At the HSE level, B at the Si position in alpha-quartz silicon dioxide (atoms exchanged with reservoirs of the pure elements) (remark: a lower state may be missing; not checked against measurements) shows a ΔH_f (E_F = E_VBM + E_g/2) of 2.70 eV, a favoured charge state with the Fermi energy at the middle of the band gap of -1 e, an E_f(q = +3, E_F = E_VBM) of 2.57 eV, an E_f(q = 0, E_F = E_VBM) of 4.80 eV and an E_f(q = -1, E_F = E_VBM) of 6.61 eV.

According to rev-vdW-DF2 with HSE06 band edges, Li on Zr's site in monoclinic ZrO2 (P21/c) (with the pure elements as reservoirs) (remark: an unsure finite-size correction; not checked against measurements) has a ΔH_f (E_F = E_VBM + E_g/2) of 6.81 eV and a favoured charge state with the Fermi energy at the middle of the band gap of -3 e.

At the r²SCAN with HSE06 band edges level, Mg on In's site in ZnInGaO4 (R3m) (with the pure elements as reservoirs) (remark: not checked against measurements) shows a ΔH_f (E_F = E_VBM + E_g/2) of -0.61 eV and a favoured charge state with the Fermi energy at the middle of the band gap of -1 e.

At the HSE level, interstitial Mo in monoclinic HfO2 (P21/c) (with the pure elements as reservoirs) (remark: a lower state may be missing; a hybrid suits this metal reservoir poorly; not checked against measurements) shows a ΔH_f (E_F = E_VBM + E_g/2) of 4.07 eV, a favoured charge state with the Fermi energy at the middle of the band gap of 2 e, an E_f(q = +5, E_F = E_VBM) of -7.53 eV, an E_f(q = +4, E_F = E_VBM) of -6.22 eV, an E_f(q = +3, E_F = E_VBM) of -4.31 eV and an E_f(q = +2, E_F = E_VBM) of -1.61 eV.

According to rev-vdW-DF2 with HSE06 band edges, B at the S position in wurtzite cadmium(II) sulfide (atoms exchanged with reservoirs of the pure elements) (remark: not checked against measurements) has a ΔH_f (E_F = E_VBM + E_g/2) of 4.52 eV and a favoured charge state with the Fermi energy at the middle of the band gap of 1 e.

At the HSE level, Sc at the W position in 2H-tungsten diselenide (P6_3/mmc) (atoms exchanged with reservoirs of the pure elements) (remark: a hybrid suits this metal reservoir poorly; not checked against measurements) shows a ΔH_f (E_F = E_VBM + E_g/2) of -0.83 eV, a favoured charge state with the Fermi energy at the middle of the band gap of -1 e, an E_f(q = 0, E_F = E_VBM) of -0.48 eV, an E_f(q = -1, E_F = E_VBM) of -0.07 eV, an E_f(q = -2, E_F = E_VBM) of 0.79 eV and an E_f(q = -3, E_F = E_VBM) of 2.29 eV.

According to rev-vdW-DF2 with HSE06 band edges, Ge at the As position in cubic boron arsenide (atoms exchanged with reservoirs of the pure elements) (remark: not checked against measurements) has a ΔH_f (E_F = E_VBM + E_g/2) of 0.58 eV and a favoured charge state with the Fermi energy at the middle of the band gap of -1 e.

At the HSE level, Co at the Mg position in MgO (magnesia) (atoms exchanged with reservoirs of the pure elements) (remark: a hybrid suits this metal reservoir poorly; not checked against measurements) shows a ΔH_f (E_F = E_VBM + E_g/2) of 2.50 eV, a favoured charge state with the Fermi energy at the middle of the band gap of 0.00 e, an E_f(q = +2, E_F = E_VBM) of 0.46 eV, an E_f(q = +1, E_F = E_VBM) of 0.80 eV, an E_f(q = 0, E_F = E_VBM) of 2.50 eV and an E_f(q = -1, E_F = E_VBM) of 7.60 eV.

At the rev-vdW-DF2 with HSE06 band edges level, interstitial Ru in AlAs (aluminum arsenide) (atoms exchanged with reservoirs of the pure elements) (remark: a lower state may be missing; not checked against measurements) shows a ΔH_f (E_F = E_VBM + E_g/2) of 2.43 eV and a favoured charge state with the Fermi energy at the middle of the band gap of 1 e.

According to r²SCAN with HSE06 band edges, Cl at the O position in tetragonal lead titanium oxide (P4mm) (Wyckoff position 1b, coordinated by 1 Ti at an average distance of 1.76 Å, chemical potentials referenced to the elemental phases (Δμ_i = 0)) (remark: not checked against measurements) has a ΔH_f (E_F = E_VBM + E_g/2) of 1.83 eV and a favoured charge state with the Fermi energy at the middle of the band gap of 1 e.

According to HSE, Ga at the In position in ordered In0.125Al0.875N (Cm) (atomically ordered alloy, each species in equilibrium with its pure elemental phase) (remark: not checked against measurements) has a ΔH_f (E_F = E_VBM + E_g/2) of -1.92 eV, a favoured charge state with the Fermi energy at the middle of the band gap of 0.00 e and an E_f(q = 0, E_F = E_VBM) of -1.92 eV.

At the r²SCAN with HSE06 band edges level, K at the Si position in sinoite (disilicon dinitride oxide) (atoms exchanged with reservoirs of the pure elements) (remark: not converged with the cell's size; not checked against measurements) shows a ΔH_f (E_F = E_VBM + E_g/2) of 8.45 eV and a favoured charge state with the Fermi energy at the middle of the band gap of -2 e.

According to r²SCAN+rVV10 with HSE06 band edges, interstitial Ar in h-boron nitride (atoms exchanged with reservoirs of the pure elements) (remark: a lower state may be missing; not converged with the cell's size; not checked against measurements) has a ΔH_f (E_F = E_VBM + E_g/2) of 3.83 eV and a favoured charge state with the Fermi energy at the middle of the band gap of 0.00 e.

According to r²SCAN+rVV10 with HSE06 band edges, Si at the Te position in alpha-germanium monotelluride (R3m) (atoms exchanged with reservoirs of the pure elements) (remark: not checked against measurements) has a ΔH_f (E_F = E_VBM + E_g/2) of 1.06 eV and a favoured charge state with the Fermi energy at the middle of the band gap of -2 e.

At the r²SCAN+rVV10 with HSE06 band edges level, interstitial Cr in As2Se3 (arsenic(III) selenide) (C2/m) (atoms exchanged with reservoirs of the pure elements) (remark: a lower state may be missing; not checked against measurements) shows a ΔH_f (E_F = E_VBM + E_g/2) of -0.02 eV and a favoured charge state with the Fermi energy at the middle of the band gap of 2 e.

According to r²SCAN with HSE06 band edges + a polaron self-interaction correction, Na at the Ge position in rutile germanium oxide (atoms exchanged with reservoirs of the pure elements) (remark: not checked against measurements) has a ΔH_f (E_F = E_VBM + E_g/2) of 6.30 eV and a favoured charge state with the Fermi energy at the middle of the band gap of -2 e.

At the r²SCAN with HSE06 band edges level, interstitial P in AlN (aluminum nitride) (atoms exchanged with reservoirs of the pure elements) (remark: a lower state may be missing; not checked against measurements) shows a ΔH_f (E_F = E_VBM + E_g/2) of 7.90 eV and a favoured charge state with the Fermi energy at the middle of the band gap of 0.00 e.

According to HSE, Sn on Y's site in YAG (Y3Al5O12) (Ia-3d) (with the pure elements as reservoirs) (remark: a hybrid suits this metal reservoir poorly; not checked against measurements) has a ΔH_f (E_F = E_VBM + E_g/2) of 6.92 eV, a favoured charge state with the Fermi energy at the middle of the band gap of 1 e, an E_f(q = +1, E_F = E_VBM) of 3.77 eV and an E_f(q = -1, E_F = E_VBM) of 11.57 eV.

At the HSE level, Al at the In position in InP (indium(III) phosphide) (atoms exchanged with reservoirs of the pure elements) (remark: not checked against measurements) shows a ΔH_f (E_F = E_VBM + E_g/2) of -0.72 eV, a favoured charge state with the Fermi energy at the middle of the band gap of 0.00 e and an E_f(q = 0, E_F = E_VBM) of -0.72 eV.

According to HSE, interstitial Cl in rhombohedral molybdenum(IV) sulfide (atoms exchanged with reservoirs of the pure elements) (remark: a lower state may be missing; not checked against measurements) has a ΔH_f (E_F = E_VBM + E_g/2) of 3.30 eV, a favoured charge state with the Fermi energy at the middle of the band gap of 1 e, an E_f(q = +1, E_F = E_VBM) of 2.63 eV and an E_f(q = -1, E_F = E_VBM) of 4.01 eV.

At the HSE level, interstitial P in B-niobia (C2/c) (atoms exchanged with reservoirs of the pure elements) (remark: a lower state may be missing; an unsure finite-size correction; not checked against measurements) shows a ΔH_f (E_F = E_VBM + E_g/2) of -4.41 eV, a favoured charge state with the Fermi energy at the middle of the band gap of 5 e and an E_f(q = +5, E_F = E_VBM) of -14.84 eV.

According to rev-vdW-DF2 with HSE06 band edges, H on O's site in HfZrO4 (Cmmm) (on the 4g site with 1 Hf + 2 Zr neighbours at a mean 2.10 Å, with the pure elements as reservoirs) (remark: not checked against measurements) has a ΔH_f (E_F = E_VBM + E_g/2) of 4.18 eV and a favoured charge state with the Fermi energy at the middle of the band gap of 1 e.

At the r²SCAN with HSE06 band edges level, C at the In position in bixbyite indium sesquioxide (24d site, coordinated by 6 O at 2.19 Å on average, elemental reservoirs) (remark: not checked against measurements) shows a ΔH_f (E_F = E_VBM + E_g/2) of 2.68 eV and a favoured charge state with the Fermi energy at the middle of the band gap of 1 e.

According to rev-vdW-DF2 with HSE06 band edges, interstitial Mo in zinc-blende silicon carbide (atoms exchanged with reservoirs of the pure elements) (remark: a lower state may be missing; not checked against measurements) has a ΔH_f (E_F = E_VBM + E_g/2) of 8.85 eV and a favoured charge state with the Fermi energy at the middle of the band gap of 1 e.